Computed values

first intermediate in the aqueous cleavage of the B-N bond of B(OH)2-NHB(NH2)2 (a cluster model of boron nitride) by water, 3 further explicit waters, in pure water, associative path; at this point: adduct; ωB97M-V/SMD//B3LYP-D4; B–N(leaving group) Wiberg bond index: 0.86; partial charge on the central B from IAO population analysis: 0.85 e; intrinsic atomic orbital (IAO) charge of the departing nitrogen: -0.86 e